DFT results

Formula & Symmetry & Case & Theory & Remark & Result \\
\hline
wurtzite GaN & P63mc & Co on Ga's site & DD-RSH-CAM & a further charge may be stable; this method missed its lab check & max. stable charge state q 0.00 e; minimum stable charge q$_{min}$ -1 e \\
indium antimonide-I & - & In-site Ge (Ge$_{\mathrm{In}}$) & r2SCAN+rVV10 with HSE06 band edges & this method missed its lab check & max. stable charge state q 1 e; minimum stable charge q$_{min}$ 0.00 e \\
zinc-blende silicon carbide & - & Si-site Bi (Bi$_{\mathrm{Si}}$) & DD-RSH-CAM & a further charge may be stable; this method missed its lab check & max. stable charge state q 1 e; minimum stable charge q$_{min}$ 0.00 e \\
zinc-blende cadmium sulfide & F-43m, cubic & P at an interstitial site (P$_{\mathrm{i}}$) & r2SCAN with HSE06 band edges & a lower state may be missing; a further charge may be stable & max. stable charge state q 3 e; minimum stable charge q$_{min}$ -1 e \\
monoclinic zirconia & - & Zr-site Bi (Bi$_{\mathrm{Zr}}$) & hybrid DFT (HSE06) & this method missed its lab check & max. stable charge state q 1 e; minimum stable charge q$_{min}$ -1 e \\
GaAl7N8 & Cm & Sb on Al's site, an ordered alloy, on the 4b site with 4 N neighbours at a mean 1.89 Å & hybrid DFT (HSE06) & a further charge may be stable & max. stable charge state q 2 e; minimum stable charge q$_{min}$ -2 e \\
β-silicon nitride & P6$_3$/m, hexagonal & O at an interstitial site (O$_{\mathrm{i}}$) & hybrid DFT (HSE06) & a lower state may be missing; a charge may not be stable; the carriers may be the host's own; a further charge may be stable; this method missed its lab check & max. stable charge state q 2 e \\
diamond-cubic germanium & Fd-3m, cubic & K at an interstitial site (K$_{\mathrm{i}}$) & hybrid DFT (HSE06) & a lower state may be missing; this method missed its lab check & max. stable charge state q 1 e; minimum stable charge q$_{min}$ 0.00 e \\